First-principles data

| Formula | Case | Method | Remark | ⁷¹Ga quadrupolar coupling constant C_Q [MHz] |
|---|---|---|---|---|
| low-density a-InGaZnO₄ model with ρ = 4.75 g·cm⁻³ | Ga atom (bonded to 4 O at 1.78 to 1.91 Å), quenched, defect-free, sample ID 7 | r²SCAN with semicore states | such values missed their lab check; a learned potential made the glass; the sign means little, as η is near 1 | 22.0 |